DFT results

Crystal, Symmetry, Case, Method, Result
RbSnP2S7, C2, -, r²SCAN+rVV10, average Bader charge of Rb 0.87 e; average Bader charge of Sn 1.39 e; average Bader charge of P 1.62 e; average Bader charge of S -0.78 e
tetragonal Ti8PdCu3, P4/mmm, -, DFT (r2SCAN), elastic modulus c11 227 GPa; elastic modulus c12 69.9 GPa; elastic modulus c13 120 GPa; elastic modulus c33 175 GPa; elastic modulus c44 88.5 GPa; elastic modulus c66 46.2 GPa
monoclinic ScHf2Ti3N6, C2/m, -, DFT (r2SCAN), unscreened Drude ħω_p 5.79 eV; minimum unscreened ħω_p over polarizations 5.22 eV; lowest plasmon frequency 15.28 eV; plasmonic figure of merit −ε′/ε″ at 633 nm 2.4; fraction of incident sunlight absorbed by an opaque specimen 27 %; luminous transmittance of a 10 nm thick film 68 %
AcCoTcO6, P312, -, r²SCAN+U, average Bader charge of Co 1.56 e; average Bader charge of Ac 2.43 e; average Bader charge of Tc 2.52 e; average Bader charge of O -1.08 e
tetragonal La3SbN, P4/mbm, -, r²SCAN+rVV10, electric field gradient Vzz at Sb 3.77 ×10²¹ V/m²; quadrupole asymmetry parameter for antimony 0.38; magnitude of the Sb quadrupole coupling constant 49.5 MHz; highest pure quadrupole resonance frequency of antimony 14.5 MHz; electric field gradient Vzz at N 0.09 ×10²¹ V/m²; quadrupole asymmetry parameter for nitrogen 0.00
triclinic C16H15N3O3S, P-1, -, r²SCAN+rVV10, mean C Bader volume 10.0 Å³; mean H Bader volume 6.2 Å³; mean O Bader volume 17.1 Å³; mean N Bader volume 13.4 Å³; mean S Bader volume 5.4 Å³
tetragonal Sn5SbTe4, I4/m, -, r²SCAN+rVV10, mean Sn Bader volume 25.6 Å³; mean Sb Bader volume 33.9 Å³; mean Te Bader volume 36.6 Å³
cubic V4SbS8, F-43m, -, DFT (r2SCAN), V magnetic moment 1.69 μ_B
monoclinic Ba7Ca2Mn3Cr2O20, C2/m, -, r²SCAN+U, ΔEf -2.73 eV per atom
triclinic thallium dichromate, P-1, -, DFT (r2SCAN), hole mass along an axis tilted 12° from [101] 1.2 mₑ; hole mass along an axis tilted 2° from [011] 3.2 mₑ; hole mass along an axis tilted 16° from [11−1] 7.5 mₑ
Ag7FeF12, R-3, -, r²SCAN+U, modulus of rigidity 10.9 GPa; modulus of elasticity 30.9 GPa; Poisson ratio (ν) 0.41; ρ 5.96 g cm⁻³; modulus of hydrostatic compression 54.2 GPa; elastic anisotropy (universal index) 0.64
monoclinic Cr4Mn, C2/m, -, DFT (r2SCAN), magnetic moment 0.00 Bohr magnetons per atom
orthorhombic SrMgAg2Ge, Imm2, -, DFT (r2SCAN), minimum silver–germanium bond distance d_min 2.59 angstrom; minimum magnesium–germanium bond distance d_min 2.69 angstrom; minimum strontium–germanium bond distance d_min 3.39 angstrom
rhombohedral Na2GaPuBr6, R3, -, r²SCAN+U, μ_0M_s 0.18 T
SrAgSn, Imm2, -, DFT (r2SCAN), unscreened Drude ħω_p 2.77 eV; minimum unscreened ħω_p over polarizations 2.43 eV; lowest plasmon frequency 7.57 eV; fraction of incident sunlight absorbed by an opaque specimen 52 %; luminous transmittance of a 10 nm thick film 18 %; spectral width of the hyperbolic regime 0.00 eV
tetragonal Cr3FePd12, P4/mmm, -, DFT (r2SCAN), minimum iron–palladium bond distance d_min 2.71 angstrom; NN Pd–Pd separation 2.71 angstrom; minimum chromium–palladium bond distance d_min 2.75 angstrom
monoclinic BaAgSbSe3, P2_1/m, -, hybrid DFT (HSE06), calculated Eg (direct) 1.40 eV; calculated Eg (with SOC) 1.20 eV; calculated minimum direct band gap with spin-orbit coupling 1.31 eV
monoclinic La2NiGeN, P2_1/m, -, DFT (r2SCAN), imaginary part of the interband dielectric function at 3 eV 9.1; imaginary part of the interband dielectric function at 5 eV 8.3
tetragonal V2Co9Al, P4/mmm, -, DFT (r2SCAN), reflectance trough wavelength 460 nm; R at the reflectance dip 60 %
hexagonal Cs3NbF8, P6_3mc, -, r²SCAN+SOC, SOC-induced valence-band spin splitting 0.00 meV; CB spin splitting 0.00 meV
hexagonal Sr3(BO3)P, P6_3/mmc, -, DFT (r2SCAN), "B/G 1.47; longitudinal speed of sound 5.50 km s⁻¹; transverse elastic wave velocity vt 3.28 km s⁻¹; average speed of sound 3.64 km s⁻¹; θD 405 K; κph,min 0.94 W/m·K"
triclinic NaAg4F7, P1, -, DFT (r2SCAN), mean Na Bader volume 7.9 Å³; mean Ag Bader volume 16.6 Å³; mean F Bader volume 13.3 Å³
orthorhombic EuIrSn2, Cmcm, -, DFT (r2SCAN), average Bader charge of Eu 1.31 e; average Bader charge of Ir -1.50 e; average Bader charge of Sn 0.09 e
SrTaIr, P4/nmm, -, DFT (r2SCAN), ΔEf -0.44 eV per atom
orthorhombic Ir6Zn5Ge, Cmmm, -, DFT (r2SCAN), imaginary part of the interband dielectric function at 3 eV 12; imaginary part of the interband dielectric function at 5 eV 5.8
tetragonal HfVRh4Zn2, P4/mmm, -, DFT (r2SCAN), minimum rhodium–zinc bond distance d_min 2.59 angstrom; minimum vanadium–rhodium bond distance d_min 2.59 angstrom; minimum hafnium–rhodium bond distance d_min 2.70 angstrom
monoclinic NiRh4Ir2Pt2, C2/m, Ir-193 Mossbauer data, DFT (r2SCAN), iridium isomer shift referenced to metallic iridium 0.35 mm/s
monoclinic PbReO4F, C2/m, -, r²SCAN+rVV10, minimum rhenium–oxygen bond distance d_min 1.71 angstrom; minimum lead–fluorine bond distance d_min 2.26 angstrom
BaSeO4, I41/a, -, DFT (r2SCAN), non-SOC r2SCAN band gap 4.71 eV
Al2Si2O7, C2/c, -, DFT (r2SCAN), hole effective mass along b 2.6 mₑ; hole band mass in a direction inclined at 28° to [001] 4.8 mₑ; hole effective mass at 28° from the a* axis 8.2 mₑ
hexagonal Ti6IrTe2, P-62m, -, DFT (r2SCAN), "absorption cross section per particle volume (C_abs/V) for a small sphere immersed in water, 400 to 700 nm 13 μm²/μm³; absorption cross section per particle volume (C_abs/V) for a small sphere immersed in water, 700 to 1350 nm 4.0 μm²/μm³"
tetragonal Rb4NaCuO2Se, P4/mmm, -, r²SCAN+rVV10, ΔEf -1.18 eV per atom